At the HISS level, Al4AsBi3 (No. 25) shows a theoretical band-gap energy of 0.85 eV. According to SCC-DFTB (tight binding), bct Si (No. 139) (uniaxial [001] strain of +1.5%, laterally clamped) has a theoretical band-gap energy of 0.91 eV. In experiments on unstrained Si (phase not stated), the band gap is 1.12 eV (near room temperature). According to DD-RSH-CAM, F6MgZn2 (No. 162) (under 12 GPa) has a theoretical band-gap energy of 12.06 eV. According to MS0, As4Se5 (No. 11) (keeping the As4S5 lattice) has a theoretical band-gap energy of 0.90 eV. According to HSE06 hybrid DFT, BaCuZr (No. 129) (keeping the BaZrPt lattice) has a theoretical band-gap energy of 0.00 eV. According to r2SCAN meta-GGA, Ge3SiVW (No. 8) has a theoretical band-gap energy of 0.00 eV. According to rSCAN, NaGaSi (P63/mmc) has a theoretical band-gap energy of 0.50 eV. At the r2SCAN meta-GGA level, Mg2Y3Sn (P-3m1) shows a theoretical band-gap energy of 0.00 eV.